Computed values

[rev-vdW-DF2] atomic I on Si-terminated tetragonal MoSi2(112) with 6.5 I per nm² preadsorbed, supercell area of 1.24 nm² (remark: the surface itself rearranges; the layer rearranges into a higher form than its reference, and a lower one may exist; the layer has a lower arrangement that the search missed): minimum bond length from adsorbed-species iodine to surface silicon = 2.56 angstrom, minimum bond length from adsorbed-species iodine to surface molybdenum = 2.93 angstrom
[rev-vdW-DF2] atomic iodine on the silicon-terminated (112) face of tetragonal WSi2 precovered with fluorine at 14.5 atoms/nm², supercell area of 1.24 nm² (remark: the surface itself rearranges; the layer rearranges into a higher form than its reference, and a lower one may exist; an adsorbed state may be short-lived; the layer has a lower arrangement that the search missed; may include a further rebuilding of the surface): minimum bond length from adsorbed-species iodine to surface silicon = 2.45 angstrom
[rev-vdW-DF2] iodine adatom on Si-terminated NiSi2(111) bearing 6.9 preadsorbed iodine atoms per square nanometre, supercell area of 1.15 nm²: minimum bond length from adsorbed-species iodine to surface silicon = 2.47 angstrom